Formula  Case  Functional  Remark  Result
dried amorphous SiO2, with strained, exposed Si and 1.4 free OH per nm²  reaction MoCl5 → MoCl4* + Cl* at a full inhibitor layer of aniline (bound by aniline → C6H6N* + H*; 1.4 per nm²), less one molecule per cell,, 1.45 nm² cell, gas at 10 Pa  transition-state theory on rev-vdW-DF2//r2SCAN+rVV10  not checked against measurements; one patch of a glass that a learned potential made; the product can fall back, so it assumes a further step that takes 1 s; the slab has a lower form; with estimated vibrations  log10 of the net rate per site in s⁻¹ at 250 °C, for this reaction in the absence of competing ones 2.3; log10 of the net rate per site in s⁻¹ at 400 °C, for this reaction in the absence of competing ones -1.2; log10 of the net rate per site in s⁻¹ at 550 °C, for this reaction in the absence of competing ones -3.4
W(110) (clean surface)  reaction [C2H3O2]* + Hf(OiPr)4 → OiPr* + [C2H3O2]Hf(OiPr)3* (Hf(OiPr)4 = tetraisopropoxohafnium) at a full inhibitor layer of acetic acid (bound by AcOH → C2H3O2* + ½ H2; 7.4 per nm²), less one molecule per cell,, 10 Pa gas pressure, 1.48 nm² cell  transition-state theory on optB88-vdW//r2SCAN+rVV10  not checked against measurements; from a constrained structure, not a true saddle; the final products' energy is unknown; with estimated vibrations  log10 of the net rate per site in s⁻¹ at 150 °C, for this reaction in the absence of competing ones -48.7; log10 of the net rate per site in s⁻¹ at 250 °C, for this reaction in the absence of competing ones -40.5; log10 of the net rate per site in s⁻¹ at 350 °C, for this reaction in the absence of competing ones -34.9
a-HfO2 with an OH site density of 6.7 sites/nm²  reaction O-H* + HfCp(NMe2)3 → O-Hf(C5H5)(NMe2)2* + HNMe2 (HfCp(NMe2)3 = (cyclopentadienyl)tris(dimethylamido)hafnium) at a full inhibitor layer of methanethiol (bound by MeSH + OH* → CH3S* + H2O; 3.3 per nm²), less one molecule per cell,, 10 Pa gas pressure, 1.19 nm² cell  transition-state theory on rev-vdW-DF2//r2SCAN+rVV10  not checked against measurements; a spectator ligand has slipped on or left its metal; one patch of a glass that a learned potential made; with estimated vibrations  log10 of the net rate per site in s⁻¹ at 150 °C, for this reaction in the absence of competing ones 0.8; log10 of the net rate per site in s⁻¹ at 250 °C, for this reaction in the absence of competing ones -0.3; log10 of the net rate per site in s⁻¹ at 350 °C, for this reaction in the absence of competing ones -1.0
a-Si3N4 slab terminated by NH2 (4.3 nm⁻²) and NH (4.3 nm⁻²)  reaction [C5H7O2]* + Hf(NMe2)4 → NMe2* + [C5H7O2]Hf(NMe2)3 (Hf(NMe2)4 = tetrakis(dimethylamido)hafnium) at a full inhibitor layer of acetylacetone (enol) (bound by Hacac + NH2* → C5H7O2* + NH3; 3.4 per nm²), 10 Pa gas pressure, 1.16 nm² cell  transition-state theory on optB88-vdW//r2SCAN+rVV10  not checked against measurements; from a constrained structure, not a true saddle; its edge-sharing tetrahedra may be unusually reactive; one patch of a glass that a learned potential made; other bonds change too; the final products' energy is unknown; the slab has a lower form; with estimated vibrations  log10 of the net rate per site in s⁻¹ at 150 °C, for this reaction in the absence of competing ones -59.1; log10 of the net rate per site in s⁻¹ at 250 °C, for this reaction in the absence of competing ones -49.1; log10 of the net rate per site in s⁻¹ at 350 °C, for this reaction in the absence of competing ones -42.3
a-Al2O3 with an OH site density of 7.2 sites/nm²  reaction [C3H4F3S]* + MoO2Cl2 → Cl* + [C3H4F3S]MoO2Cl at a full inhibitor layer of CF3C2H4SH (bound by CF3C2H4SH + OH* → C3H4SF3* + H2O; 2.7 per nm²), less one molecule per cell,, 10 Pa gas pressure, 1.11 nm² cell  transition-state theory on r2SCAN+rVV10  not checked against measurements; an unconfirmed saddle; one patch of a glass that a learned potential made; other bonds change too; the slab has a lower form; with estimated vibrations  log10 of the net rate per site in s⁻¹ at 250 °C, for this reaction in the absence of competing ones 4.2; log10 of the net rate per site in s⁻¹ at 400 °C, for this reaction in the absence of competing ones 4.2; log10 of the net rate per site in s⁻¹ at 550 °C, for this reaction in the absence of competing ones 4.1
Ru(0001) (clean surface)  reaction [C4H9S]* + CoCp(CO)2 → [C4H9S]Co(C5H5)(CO)* + CO (CoCp(CO)2 = dicarbonyl(cyclopentadienyl)cobalt) at a full inhibitor layer of butanethiol (bound by BuSH → C4H9S* + ½ H2; 5.7 per nm²), less one molecule per cell,, 10 Pa gas pressure, 1.57 nm² cell  transition-state theory on r2SCAN+rVV10  not checked against measurements; a spectator ligand has slipped on or left its metal; from a constrained structure, not a true saddle; other bonds change too; the top may be a constrained point on the way into the layer; with estimated vibrations  log10 of the net rate per site in s⁻¹ at 150 °C, for this reaction in the absence of competing ones -7.5; log10 of the net rate per site in s⁻¹ at 250 °C, for this reaction in the absence of competing ones -6.3; log10 of the net rate per site in s⁻¹ at 350 °C, for this reaction in the absence of competing ones -5.4
TiN(100) (clean surface)  reaction [C2H5O]* + Hf(NMe2)4 → NMe2* + [C2H5O]Hf(NMe2)3 (Hf(NMe2)4 = tetrakis(dimethylamido)hafnium) at a full inhibitor layer of ethanol (bound by EtOH → C2H5O* + ½ H2; 6.7 per nm²), 10 Pa gas pressure, 1.78 nm² cell  transition-state theory on rev-vdW-DF2//r2SCAN+rVV10  not checked against measurements; from a constrained structure, not a true saddle; the final products' energy is unknown; with estimated vibrations  log10 of the net rate per site in s⁻¹ at 150 °C, for this reaction in the absence of competing ones -54.6; log10 of the net rate per site in s⁻¹ at 250 °C, for this reaction in the absence of competing ones -45.6; log10 of the net rate per site in s⁻¹ at 350 °C, for this reaction in the absence of competing ones -39.4